{"formula": "NiClF", "sg": "P3m1", "xc": "r2SCAN+U+rVV10", "remark": "the magnetic order is undecided", "magnetic moment [μB per atom]": 0.00}
{"formula": "NaLi2BeAlS4", "sg": "Pc", "xc": "r2SCANh", "magnetic moment [μB per atom]": 0.00}
{"formula": "Fe5Co2Ga", "sg": "P4/mmm", "xc": "r²SCAN", "magnetic moment [μB per atom]": 2.17}
{"formula": "K2MnCl2F4", "sg": "I4/mmm", "xc": "r2SCAN+U", "remark": "the magnetic order is undecided", "magnetic moment [μB per atom]": 0.33}